r2SCAN+U predicts that CuCo$_{2}$(AsO$_{4}$)$_{2}$ (P$\bar{1}$, No. 2) has a Co quadrupolar coupling constant C$_{Q}$ (absolute value) of 67.0 MHz, a highest Co NQR frequency of 14.2 MHz, a principal EFG component V$_{zz}$ at the As site of -4.22 ×10²¹ V/m², an electric field gradient asymmetry η at the arsenic nucleus of 0.16, an As quadrupolar coupling constant C$_{Q}$ (absolute value) of 31.7 MHz and a highest As NQR frequency of 15.9 MHz.
r2SCAN+U+rVV10 predicts that VBrCl (P3m1) has a Br quadrupolar coupling constant C$_{Q}$ (absolute value) of 5.91 MHz, a highest Br NQR frequency of 3.38 MHz, a principal EFG component V$_{zz}$ at the Cl site of -3.22 ×10²¹ V/m², an electric field gradient asymmetry η at the chlorine nucleus of 0.14, a Cl quadrupolar coupling constant C$_{Q}$ (absolute value) of 6.36 MHz and a highest Cl NQR frequency of 3.19 MHz.
r2SCAN+rVV10 gives RbKAgAs (rubidium potassium silver arsenide) (Ama2, No. 40) an As quadrupolar coupling constant C$_{Q}$ (absolute value) of 51.1 MHz and a highest As NQR frequency of 27.7 MHz.
r2SCAN meta-GGA gives intermetallic Ti$_{3}$Ta$_{2}$Al$_{2}$ (R$\bar{3}$m, No. 166) an Al quadrupolar coupling constant C$_{Q}$ (absolute value) of 1.92 MHz and a highest Al NQR frequency of 0.577 MHz.
r2SCAN meta-GGA gives CaLa$_{2}$N$_{2}$ (calcium lanthanum nitride) (Immm, No. 71) a La quadrupolar coupling constant C$_{Q}$ (absolute value) of 54.5 MHz, a highest La NQR frequency of 11.5 MHz, a principal EFG component V$_{zz}$ at the N site of -0.81 ×10²¹ V/m², an electric field gradient asymmetry η at the nitrogen nucleus of 0.73, a N quadrupolar coupling constant C$_{Q}$ (absolute value) of 0.400 MHz and a highest N NQR frequency of 0.373 MHz.
r2SCAN+rVV10 predicts that Cs$_{2}$KMg$_{2}$Br$_{7}$ (cesium potassium magnesium bromide) (I4/mmm, No. 139) has a K quadrupolar coupling constant C$_{Q}$ (absolute value) of 0.151 MHz, a highest K NQR frequency of 0.075 MHz, a principal EFG component V$_{zz}$ at the Mg site of -0.40 ×10²¹ V/m², an electric field gradient asymmetry η at the magnesium nucleus of 0.00, a Mg quadrupolar coupling constant C$_{Q}$ (absolute value) of 1.92 MHz and a highest Mg NQR frequency of 0.577 MHz.
r2SCAN meta-GGA gives intermetallic Zr$_{3}$Pd$_{2}$PtZn$_{3}$ (P$\bar{6}$2m, No. 189) a Pd quadrupolar coupling constant C$_{Q}$ (absolute value) of 208 MHz, a highest Pd NQR frequency of 62.4 MHz, a principal EFG component V$_{zz}$ at the Zn site of 0.98 ×10²¹ V/m², an electric field gradient asymmetry η at the zinc nucleus of 0.04, a Zn quadrupolar coupling constant C$_{Q}$ (absolute value) of 2.88 MHz and a highest Zn NQR frequency of 0.864 MHz.
r2SCAN meta-GGA predicts that Mg2Zr3TaN6 (C2/m) has a Ta quadrupolar coupling constant C$_{Q}$ (absolute value) of 574 MHz and a highest Ta NQR frequency of 115 MHz.